Computed values

Q: What does rev-vdW-DF2//r2SCAN+rVV10 give for the reaction O-H* + GeCl4 → O-GeCl3* + HCl on methylated a-SiO2 slab modeling SiOCH, bearing 2.8 Si-CH3 groups and 1.4 OH groups per nm² (1.45 nm² cell) (remark: r2SCAN+rVV10 missed its lab check on barriers; one patch of a glass that a learned potential made; the slab may have a lower form)?
A: The activation barrier (from the adsorbed state) is 1.05 eV and the transition-state energy (relative to the separated reactants) is 0.63 eV.

Q: What does HSE06-D3(BJ)//r2SCAN+rVV10 give for the reaction C4H12NOSi* + H* → C4H13NOSi at a full inhibitor layer of bis(dimethylamino)dimethylsilane (bound by SiMe2(NMe2)2 + H* → SiC4H12N* + C2H7N; 3.1 per nm²) on amorphous Ta2O5 with 4.7 OH/nm² (1.27 nm² cell) (remark: r2SCAN+rVV10 missed its lab check on layers' densities and losses; one patch of a glass that a learned potential made; the slab has a lower form)?
A: The activation barrier is 0.62 eV, the reaction energy (to the adsorbed products) is 0.60 eV, the reaction energy (to the separated products) is 2.26 eV and the desorption energy of the gaseous product is 1.67 eV.

Q: What does r2SCAN+rVV10 give for the etch step *AlCl + HCl(g) → *AlCl-Cl + H (on 1 O) (HCl splitting its H-Cl bond; once the site has reacted with 1 HCl) on clean α-Al2O3(0001) (1.37 nm² cell) (remark: not checked against measurements; a barrierless path may exist)?
A: The activation barrier (from the adsorbed state) is 0.81 eV, the transition-state energy (relative to the separated reactants) is -0.10 eV and the reverse barrier is 0.27 eV.

Q: What does rev-vdW-DF2//r2SCAN+rVV10 give for the reaction SiMe(NMe2)3 → SiMe(NMe2)2* + NMe2* (SiMe(NMe2)3 = tris(dimethylamino)(methyl)silane) on clean Mo(110) surface (1.12 nm² cell) (remark: r2SCAN+rVV10 missed its lab check on barriers; the saddle may be that of another motion)?
A: The activation barrier (from the adsorbed state) is 0.02 eV, the transition-state energy (relative to the separated reactants) is -1.43 eV and the largest barrier from a minimum on the path itself is 0.38 eV.